DFT results

[r2SCAN+rVV10] clean strained-Si (001) surface (2×1, +3.0% in-plane strain), reaction AsH3(g) → AsH2* + H* (dissociative adsorption) at the two atoms of one dimer (bare Si and bare Si), 2.51 nm² supercell: interatomic distance of the newly created As-Si bond in the reaction product = 2.39 angstrom, interatomic distance of the newly created H-Si bond in the reaction product = 1.49 angstrom